Calculated properties

NiPdP (P-62m, no. 189); PET-OMat-S (machine-learned potential); ΔE_f: -0.48 eV/atom
Nb₃HfSi₄ (Pmmn, no. 59); r2SCAN (remark: doubtful: it includes the strain energy of another functional's geometry); ΔE_f: -0.36 eV/atom
Nb₃C₂ (Pnma, no. 62); MACE-MPA-0 (machine-learned potential); ΔE_f: -0.36 eV/atom
W₃Ti₂CN₄ (P3m1, no. 156); MS2 (remark: doubtful: it includes the strain energy of another functional's geometry); ΔE_f: -0.78 eV/atom
Mo₄W₄Nb₃Ta (Cm, no. 8); PBE; ΔE_f: -0.06 eV/atom
InSc₆N₇ (R-3m, no. 166); PBE; ΔE_f: -1.59 eV/atom
Al₂Ga₃As₄Sb (R3m, no. 160); LDA; ΔE_f: -0.31 eV/atom
Au2In3Sb (R3m); PBEsol; ΔE_f: -0.18 eV/atom
PbSnS₂ (P4/mmm, no. 123); PBEsol; ΔE_f: -0.50 eV/atom
PbCd2SSe2 (P-3m1); PET-MAD-S 1.6 (machine-learned potential); ΔE_f: -0.67 eV/atom
FeMnCdO₄ (Pnma, no. 62); PBE+U; ΔE_f: -1.67 eV/atom
AlB₃N₂P₂ (Amm2, no. 38); PBEsol; ΔE_f: -0.23 eV/atom
paraelectric hexagonal YMnO3 (P63/mmc); PW91 (remark: doubtful: it includes the strain energy of another functional's geometry); ΔE_f: -2.73 eV/atom
Nb₂LiKO₆ (R3, no. 146); PBE; ΔE_f: -2.57 eV/atom
ZnZr₂ (I4/mmm, no. 139); MACE-MPA-0 (machine-learned potential); ΔE_f: -0.20 eV/atom
InB₅N₅Sb (P3m1, no. 156); LDA (remark: doubtful: it includes the strain energy of another functional's geometry); ΔE_f: -0.39 eV/atom
Al₄Ga₈V₉ (C2/m, no. 12); PBE; ΔE_f: -0.17 eV/atom
Hf5C5O2 (C2/m); AM05; ΔE_f: -1.32 eV/atom
Zr₂HfN₃ (Cmmm, no. 65); PET-OMat-S (machine-learned potential); ΔE_f: -1.81 eV/atom
GaInTe₂ (I222, no. 23); PBE; ΔE_f: -0.25 eV/atom
Ni₂SrGe₂O₇ (Cmcm, no. 63); PBE+U; ΔE_f: -2.04 eV/atom
Cd3AsSb (Pm-3m); PBEsol; ΔE_f: 0.40 eV/atom
zinc telluride (Cmcm, no. 63); MS2 (remark: doubtful: it includes the strain energy of another functional's geometry); ΔE_f: -0.13 eV/atom [measured: ZnTe (F-43m): formation enthalpy -30 kcal/mol (298 K)]
L21 AlFe₂Cr; MACE-MPA-0 (machine-learned potential); ΔE_f: -0.17 eV/atom
TaCo2Al (P4/mmm); r2SCAN; ΔE_f: -0.30 eV/atom
ZrMoN2 (R-3m); PBEsol; ΔE_f: -1.14 eV/atom
Na3AuO (Pm-3m); SevenNet-0 (machine-learned potential); ΔE_f: -0.86 eV/atom
GaBP₂ (R3m, no. 160); LDA; ΔE_f: -0.14 eV/atom
germanium monosulfide (F-43m, no. 216); LDA; ΔE_f: 0.03 eV/atom [measured: GeS (orthorhombic, Pnma): formation enthalpy -69 kJ/mol, or -0.358 eV/atom]
yttrium oxide (Pccn, no. 56); r2SCAN; ΔE_f: -3.76 eV/atom [measured: Y2O3 (C): formation enthalpy -1905.3 kJ/mol, or -3.9494 eV/atom (298 K)]
Ru₂SrPbO₆ (Amm2, no. 38); MACE-MPA-0 (machine-learned potential); ΔE_f: -1.49 eV/atom
CoNi3Sn4 (R3); MS2 (remark: doubtful: it includes the strain energy of another functional's geometry); ΔE_f: -0.06 eV/atom